the reaction PH* → H* + P* on Rh(100)
functional: rev-vdW-DF2
remark: this method missed its lab check; the saddle is mainly another motion than the bond's breaking
activation barrier from the adsorbed reactant: 0.59 eV

surface step Ir(acac)(CO)$_2$* → Ir(acac)(CO)* + CO* on H-precovered Ir(211) (5.5 H/nm²), 1.82 nm² cell, acac: acetylacetonate
functional: rev-vdW-DF2
remark: this method missed its lab check on clean surfaces' barriers; an adsorbed state may be short-lived
activation barrier from the adsorbed reactant: 0.00 eV

reaction Ru(CH2CHCHCH2)(PhEt)* → Ru(CH2CHCHCH)(PhEt)* + H* on Ru(10-15) precovered with 5.9 CO per nm², 1.69 nm² cell, PhEt: ethylbenzene
functional: optB88-vdW//rev-vdW-DF2
remark: the same calculation in rev-vdW-DF2 missed its lab check on clean surfaces' barriers; an adsorbed state may be short-lived
activation barrier from the adsorbed reactant: 0.73 eV

reaction MoO$_2$(acac)2* → MoO(acac)2* + O* on Mo(110) precovered with 4.6 H per nm², 1.75 nm² cell, acac: acetylacetonate
functional: optB88-vdW//rev-vdW-DF2
remark: the same calculation in rev-vdW-DF2 missed its lab check on clean surfaces' barriers; an adsorbed state may be short-lived
activation barrier from the adsorbed reactant: 0.24 eV

cyclo[CCCHCHCHCH](ads) → CCHCHCHCHC(ads) on Pt(111)
functional: rev-vdW-DF2
remark: this method missed its lab check
activation barrier from the adsorbed reactant: 1.32 eV

elementary step *SiCH3 → *CH3 + *Si on the Co/Si-terminated (110) facet of CoSi2
functional: optB88-vdW//rev-vdW-DF2
remark: the same calculation in rev-vdW-DF2 missed its lab check
activation barrier from the adsorbed reactant: 1.44 eV

the reaction CHNH* → CH* + NH* on Al/Ni-terminated NiAl(110) precovered with 5.3 Al(CH3) per nm², 0.94 nm² cell
functional: RPBE//rev-vdW-DF2
activation barrier from the adsorbed reactant: 1.35 eV
energy of the transition state less that on the clean surface, both relative to the gas: 0.60 eV

the reaction cyclo[CH2CH2CH2CHCHCH]* → chd* + H* on Si/Ti-terminated C54-TiSi2(131) (axes a < b < c), chd: 1,3-cyclohexadiene
functional: optB88-vdW//rev-vdW-DF2
remark: the same calculation in rev-vdW-DF2 missed its lab check
activation barrier from the adsorbed reactant: 0.49 eV

the reaction Al(C2H5)3* → Al(C2H5)2* + C2H5* on Al-terminated θ-CuAl2(001) precovered with 2.2 hfac per nm², 1.83 nm² cell, hfac: hexafluoroacetylacetonate
functional: rev-vdW-DF2
remark: this method missed its lab check on clean surfaces' barriers; the layer rearranges into a lower form than its reference; the barrier may be too high, as the path starts above the reactants' lowest state; the surface itself rearranges; counts from the reactant's rearranged layer; the top may be too high, as its layer is in a higher form than the reactant's; the search may have missed a lower arrangement of the layer; only an estimate, as no saddle converged
activation barrier from the adsorbed reactant: 0.44 eV

the reaction CH3N(C)CH2CNC* → CH3N(C)CHCNC* + H* on Co(0001)
functional: r2SCAN+rVV10//rev-vdW-DF2
remark: the same calculation in rev-vdW-DF2 missed its lab check; its magnetic state may differ from rev-vdW-DF2's
activation barrier from the adsorbed reactant: 0.89 eV

acac* → CH$_3$CCHC(CH$_3$)O* + O* on Al/Ru-terminated RuAl(110), acac: acetylacetonate
functional: optB88-vdW//rev-vdW-DF2
remark: the same calculation in rev-vdW-DF2 missed its lab check
activation barrier from the adsorbed reactant: 0.45 eV

the reaction TiCl2* → TiCl* + Cl* on Si/Ti-terminated Ti5Si3(0001)
functional: r2SCAN+rVV10//rev-vdW-DF2
remark: the same calculation in rev-vdW-DF2 missed its lab check; run without spin, with rev-vdW-DF2's change with spin added; the program warned about an electronic state
activation barrier from the adsorbed reactant: 0.39 eV

cleavage of Si$_2$Cl$_6$* to 2 SiCl$_3$* on Co/Si-terminated CoSi(100) at 2.6 CH$_2$CHCH$_2$ nm⁻² precoverage, 1.17 nm² cell
functional: r2SCAN+rVV10//rev-vdW-DF2
remark: the same calculation in rev-vdW-DF2 missed its lab check on clean surfaces' barriers; it may split as it lands; the slab's lower magnetic state isn't used
activation barrier from the adsorbed reactant: 1.67 eV

AlH* dissociation to Al* and H* on the Ni(111) surface
functional: r2SCAN+rVV10//rev-vdW-DF2
remark: the same calculation in rev-vdW-DF2 missed its lab check; the saddle is mainly another motion than the bond's breaking
activation barrier from the adsorbed reactant: 0.71 eV

surface reaction CH$_3$O(a) → HCHO(a) + H(a) on the N termination of ε-TaN(10-11)
functional: optB88-vdW//rev-vdW-DF2
remark: the same calculation in rev-vdW-DF2 missed its lab check
activation barrier from the adsorbed reactant: 1.23 eV

the reaction Mo(C6H6)2* → Mo(C6H6)* + C6H6* on Si-terminated tetragonal MoSi2(112) precovered with 1.2 C6H6 per nm², 1.65 nm² cell
functional: optB88-vdW//rev-vdW-DF2
remark: the same calculation in rev-vdW-DF2 missed its lab check on clean surfaces' barriers; an adsorbed state may be short-lived; the path may rise further; only an estimate, as no saddle converged
activation barrier from the adsorbed reactant: 0.05 eV

COH* → OH* + C* on an Si-terminated (210) surface of HfSi, with the axis convention b < c < a
functional: rev-vdW-DF2
remark: this method missed its lab check
activation barrier from the adsorbed reactant: 0.65 eV

the reaction SiH3CH3* → CH3* + SiH3* on Si-terminated Mo5Si3(110)
functional: r2SCAN+rVV10//rev-vdW-DF2
remark: the same calculation in rev-vdW-DF2 missed its lab check; it probably has a faster way to split
activation barrier from the adsorbed reactant: 1.87 eV
energy of the transition state relative to the gas-phase reactant: 0.49 eV

reaction HfCp2Cl2* → HfCp2Cl* + Cl* on Hf/N-terminated HfN(100)
functional: r2SCAN+rVV10//rev-vdW-DF2
remark: the same calculation in rev-vdW-DF2 missed its lab check; the saddle has no imaginary mode on a rigid slab
activation barrier from the adsorbed reactant: 0.57 eV
energy of the transition state relative to the gas-phase reactant: -1.69 eV

SiCl$_2$SiCl$_3$–Cl bond-breaking step Si$_2$Cl$_6$* → SiCl$_2$SiCl$_3$* + Cl* on Si-terminated Mo$_3$Si(110) with 3.0 PF$_3$ nm⁻² preadsorbed, 1.35 nm² cell
functional: r2SCAN+rVV10//rev-vdW-DF2
remark: the same calculation in rev-vdW-DF2 missed its lab check on clean surfaces' barriers; the layer rearranges into a higher form than its reference, and a lower one may exist
activation barrier from the adsorbed reactant: 0.45 eV

SiH$_3$CH$_3$* → CH$_3$* + SiH$_3$* on Si/NbSi$_2$(10-12) (Si-terminated substrate, 13.7 added Si/nm²), 1.53 nm² cell
functional: optB88-vdW//rev-vdW-DF2
remark: the same calculation in rev-vdW-DF2 missed its lab check on clean surfaces' barriers; the layer has a lower arrangement that the search missed
activation barrier from the adsorbed reactant: 1.71 eV
energy of the transition state relative to the gas-phase reactant: 1.26 eV

AlHI_ads → AlI_ads + H_ads on aluminum-terminated Ni$_2$Al$_3$(10-11)
functional: r2SCAN+rVV10//rev-vdW-DF2
remark: the same calculation in rev-vdW-DF2 missed its lab check
activation barrier from the adsorbed reactant: 0.35 eV